Calculated properties

Within r²SCAN ΔSCF on HSE06 geometries, a Hf atom (bonded to 7 O at 1.93 to 2.63 Å and 1 H at 1.96 Å; bonded to the added H; 1.3 Å into the monoclinic HfO2 from the interface) at interstitial H (charge -1; 1.2 Å into the monoclinic HfO2 from the interface) in a stack of layer of (001)-oriented m-HfO2 with an amorphous SiO2 underlayer (remark: atoms' shifts narrowly missed their lab check; one small model of the interface; the frozen core made Hf's shifts 21% too large in test molecules) is found to have a Hf 4f chemical shift relative to the same atom in the absence of the defect of -0.50 eV.
Br on the O site in baddeleyite-type HfO2 (charge +1, on the O site with 3 Hf at 2.04 to 2.14 Å, atom: Hf with 6 O at 2.03 to 2.23 Å and 1 Br at 2.69 Å, 2.7 Å from the defect) was studied in HSE06 ΔSCF on r²SCAN geometries (remark: such values missed their lab check, which had only other elements; the frozen core may make Hf's shifts 10 to 20% too large), where its Hf 4f core-level shift (CLS) referenced to the ideal bulk crystal equals 0.41 eV.